DFT results

Crystal  Space group  Case  Theory  Remark  Result
low quartz (silica)  -  carbon replacing oxygen neighboring magnesium replacing silicon  r2SCAN  -  binding energy Eb (positive if bound) for C_O^× + Mg_Si′ -> (C_O–Mg_Si)′ 1.47 eV; binding energy Eb (positive if bound) for C_O^× + Mg_Si′′ -> (C_O–Mg_Si)′′ -0.61 eV
monoclinic zirconium dioxide  P21/c  fluorine replacing oxygen neighboring magnesium replacing zirconium  PBE0  -  binding energy Eb (positive if bound) for F_O^• + Mg_Zr′′ -> (F_O–Mg_Zr)′ 0.90 eV
quartz-type germania  -  silicon replacing germanium neighboring an oxygen-site vacancy  PBE0  Si_Ge–v_O(+2) may not be converged  binding energy Eb (positive if bound) for Si_Ge^× + V_O^•• -> (Si_Ge–V_O)^•• -0.10 eV
HZO (HfZrO4)  Pc  lanthanum replacing zirconium neighboring silicon replacing hafnium, an ordered alloy  HSE06  the host may rearrange around La_Zr–Si_Hf(+2); the host may rearrange around La_Zr(+1)  binding energy Eb (positive if bound) for La_Zr^• + Si_Hf^• -> (La_Zr–Si_Hf)^•• 0.78 eV
monoclinic hafnia  P21/c  fluorine replacing oxygen neighboring zirconium replacing hafnium  HSE06  -  binding energy Eb (positive if bound) for Fermi level at the host's own trapped hole's level 0.02 eV; binding energy Eb (positive if bound) for Fermi energy at mid-gap 0.02 eV; binding energy Eb (positive if bound) for Fermi energy at the conduction band edge 0.28 eV; binding energy Eb (positive if bound) for neutral pair from neutral constituents 0.35 eV
wurtzite gallium nitride  P63mc  magnesium replacing gallium neighboring a gallium-site vacancy  r2SCAN  Mg_Ga–v_Ga can rearrange into a lower defect  binding energy Eb (positive if bound) for Mg_Ga′ + V_Ga^× -> (Mg_Ga–V_Ga)′ -0.01 eV; binding energy Eb (positive if bound) for Mg_Ga′ + V_Ga′ -> (Mg_Ga–V_Ga)′′ -0.27 eV; binding energy Eb (positive if bound) for Mg_Ga′ + V_Ga′′ -> (Mg_Ga–V_Ga)′′′ -0.61 eV
β-silicon nitride  P63/m  germanium replacing silicon neighboring hafnium replacing silicon  HSE06  some electrons of Hf_Si(-2) may be the host's own  binding energy Eb (positive if bound) for Fermi energy at the conduction band edge -1.10 eV
4H-silicon carbide  -  beryllium replacing silicon neighboring magnesium replacing silicon  HSE06  Be_Si–Mg_Si(-4) may not be converged  binding energy Eb (positive if bound) for Fermi energy at the conduction band edge -1.85 eV
cubic boron nitride  -  sulfur replacing nitrogen neighboring interstitial hydrogen  r2SCAN  -  binding energy Eb (positive if bound) for S_N^• + H_i′ -> (S_N–H_i)^× 1.56 eV
sapphire (aluminum oxide)  -  carbon replacing aluminum neighboring interstitial hydrogen  HSE06  C_Al–H_i(-4) can rearrange into a lower defect; some electrons of C_Al–H_i(-4) may be the host's own; C_Al–H_i(-4) may not be converged; the host may rearrange around C_Al(-3)  binding energy Eb (positive if bound) for C_Al′′′ + H_i′ -> (C_Al–H_i)′′′′ 2.04 eV
beta-Ga2O3  C2/m  Ca on Ga's site next to a vacancy of O  HSE06  -  binding energy Eb (positive if bound) for Ca_Ga^• + V_O^•• -> (Ca_Ga–V_O)^••• 0.47 eV; binding energy Eb (positive if bound) for Ca_Ga^× + V_O^•• -> (Ca_Ga–V_O)^•• 0.63 eV; binding energy Eb (positive if bound) for Ca_Ga′ + V_O^•• -> (Ca_Ga–V_O)^• 1.03 eV; binding energy Eb (positive if bound) for Ca_Ga′ + V_O^× -> (Ca_Ga–V_O)′ 0.50 eV